Calculated properties

Compound  Symmetry  Functional  Remark  Result
4H-barium ruthenate  P6$_3$/mmc, hexagonal  DFT (r2SCAN)  -  largest on-site spin moment (sphere-integrated) 0.94 μB; mean spin-splitting energy over the uppermost 1 eV of the occupied bands 0.019 eV; average spin splitting within 1 eV above the conduction band minimum 0.003 eV; maximum current spin polarization 0.0 %; E(best non-AM order) − E(best AM order) 9.2 meV per magnetic atom
TbRhSb  Pnma  DFT (r2SCAN)  metallic, and in good metals electrons carry most of the heat  K/μ 2.67; longitudinal sound velocity 4.25 km s⁻¹; transverse sound velocity 2.13 km s⁻¹; mean sound speed 2.38 km s⁻¹; Debye temp. 256 K; κ$_{min}$ 0.62 W/m-K